formula; space group; system; functional; remark; result; measured
Sr3PdAs4; Immm; -; LDA; -; density of states N(E) averaged over approximately E_F ± 0.2 eV 0.285 states/eV per atom; -
In2AlPSb2; I-4m2; -; r2SCAN; -; E_form -0.3 eV atom⁻¹; -
TaTi2CN2; Cm; -; PET-OMat-S (machine-learned potential); -; volume 10 Å³/atom; -
alpha-tin; Fd-3m, #227; +1.6% [001] uniaxial strain; HSE06; -; computed band-gap energy 0.0 eV; unstrained Sn (α, Fd-3m): band gap = 0.0 eV (300 K)
orthorhombic SrZnInAl2; Imm2, #44; -; r2SCAN; -; "λ_ep 0.227; electronic MFP λ_e (T = 300 K) 20.14 nm"; -
tetragonal MnCu8; I4/mmm, #139; same cell size and shape as MnPt8; r2SCAN; without LO-TO splitting; maximum zone-center phonon frequency (no LO-TO splitting) 133 1/cm; -
tetragonal ordered Sn0.5Ge0.5O; P4mm, #99; -; revTPSS; doubtful: it includes the strain energy of another functional's geometry; ΔH_mix relative to SnO (P4/nmm) and GeO (P4/nmm) 15.17 meV/atom; -
RhCuAg4; Pmmm; -; r2SCAN; -; lowest ω_opt(Γ) (< 0 if imaginary) 51.66 1/cm; -
orthorhombic Ba2MnO3; Immm, #71; -; r2SCAN; without LO-TO splitting; maximum zone-center phonon frequency (no LO-TO splitting) 479 1/cm; -
tetragonal CuAuIn4; P4/mmm, #123; -; r2SCAN; -; E_form -0.2 eV atom⁻¹; -
tetragonal CaWSe4; I4_1/a, #88; -; PBEsol; -; computed band-gap energy 0.3 eV; -
rhombohedral In2Ga3P2As3; R3m, #160; -; r2SCAN; -; direction-averaged hole mass m_h (harmonic mean) 0.154 mₑ; -
tetragonal VAu4; I4/m, #87; -; MACE-MPA-0 (machine-learned potential); not the ground state; volume 17 Å³/atom; -
Mg2Pb3; R-3m; -; r2SCAN; without LO-TO splitting; maximum zone-center phonon frequency (no LO-TO splitting) 198 1/cm; -
monoclinic Ba2Ca2Au4As3P; Cm, #8; -; HSE06; -; computed band-gap energy 0.0 eV; -
Pt8Cu2ZnHg; I4/mmm; -; vdW-DF2; -; density of states N(E) averaged over approximately E_F ± 0.4 eV 1.079 states/eV per atom; -